Simulation summary

## Hf$_2$TiIrAu$_2$Al$_3$ (Amm2)
DFT-r2SCAN results
intraband plasma frequency: 2.71 eV
RMS Fermi velocity: 3.19 ×10⁵ m/s
λ × ρ$_0$: 24.3 ×10⁻¹⁶ Ω m²
lowest free-carrier plasma energy: 2.02 eV
highest plasma frequency ω$_p$ in any direction: 3.70 eV
resistivity–mean free path product along the best axis: 12.6 ×10⁻¹⁶ Ω m²

## MoFe$_4$Pt$_5$ (P4/mmm)
DFT-r2SCAN results
calculated electronic band gap: 0.00 eV

## Ba3U2VO9 (P-3m1)
r²SCAN+U results
m$_n$* parallel to the (001) plane: 3.0 m_0
electron effective mass along c: 26 m_0

## RbErCdBr$_6$ (P$\bar{3}$1c)
r²SCAN+rVV10 shifted to the HSE06 gap results
refractive index at 589 nm (E ⊥ c): 1.83
refractive index for 589 nm light polarised parallel to the c-axis: 1.81

## La4Ni3Pt (Pmm2)
DFT-r2SCAN results
DOS at the Fermi level: 0.76 per eV per atom

## ScCu$_2$Zn$_2$ (I4/mmm)
DFT-r2SCAN results
ε″ (interband, 3 eV): 11
ε″ (interband, 5 eV): 5.3

## Nb$_3$Te$_4$S$_2$ (C2/m)
r²SCAN+rVV10 results
d$_{NN}$(Nb–S): 2.41 Å
d$_{NN}$(Nb–Te): 2.69 Å

## Na$_3$YSc$_2$Te$_6$ (C2/m)
r²SCAN shifted to the HSE06 gap + spin-orbit coupling results
refractive index n for 589 nm light polarised normal to (001): 2.83
refractive index for 589 nm light polarised parallel to the b-axis: 3.48
refractive index n along [100] at λ = 589 nm: 3.48

## Y$_2$In$_3$ (Fdd2)
DFT-r2SCAN results
principal EFG component V$_{zz}$ at the Y site: -0.88 ×10²¹ V/m²
EFG asymmetry parameter η at the Y site: 0.45

## BaSr$_2$Ge$_4$ (Immm)
DFT-r2SCAN results
second-order elastic constant C$_{44}$: 29.9 GPa
second-order elastic constant C$_{55}$: 23.7 GPa
second-order elastic constant C$_{66}$: 41.6 GPa

## Y3SnN2 (P63/mmc)
DFT-r2SCAN results
bare conduction-electron plasma energy E$_p$: 3.56 eV
minimum unscreened plasma energy over polarizations: 1.48 eV
lowest bulk plasmon energy: 7.77 eV
Q$_{LSP}$ (−ε′/ε″) at 633 nm: 0.26
absorptance averaged over the solar spectrum in the opaque limit: 48 %
visible transmittance T$_{vis}$ at a film thickness of 10 nm: 43 %

## C$_{14}$H$_{15}$NO$_3$ (P2$_1$)
r²SCAN+rVV10 results
average partial charge on carbon by Bader partitioning: 0.27 e
average partial charge on hydrogen by Bader partitioning: 0.06 e
average partial charge on oxygen by Bader partitioning: -1.16 e
average partial charge on nitrogen by Bader partitioning: -1.17 e

## VFe5 (P4/mmm)
DFT-r2SCAN results
absorption cross section per unit volume of a small sphere in water from 400 to 700 nm: 11 μm²/μm³
absorption cross section per unit volume of a small sphere in water from 700 to 1350 nm: 4.7 μm²/μm³

## PdGaRhO6 (P42nm)
DFT-HSE06 results
calculated E$_g$ (direct): 1.34 eV

## Ru$_3$Ir$_5$ (Pmm2)
DFT-r2SCAN results
ε″ (interband, 3 eV): 29
ε″ (interband, 5 eV): 8.4

## ZnBeTe$_2$ (Pmc2$_1$)
r²SCAN + spin-orbit coupling results
valence-band spin-splitting energy: 0.00 meV
valence-band spin-splitting coefficient α: 0.15 eV Å
spin splitting of the conduction band: 0.00 meV
linear spin-splitting coefficient of the conduction band: 0.24 eV Å